Computed values

compound  symmetry  system  functional  result
SiHBr adsorbed on Si-terminated tetragonal MoSi2(112)  -  -  rev-vdW-DF2  shortest Si-Si bond length at the adsorbate/surface interface 2.28 Å; nearest-neighbour Si_ads–Mo_surf distance 2.55 Å; intra-adsorbate Si–H bond length 1.50 Å; intra-adsorbate Si–Br bond length 2.28 Å
SrPd2Ge2  I4/mmm  after r2SCAN structural relaxation  DFT-r2SCAN  average carrier speed at the Fermi level 6.82 ×10⁵ m/s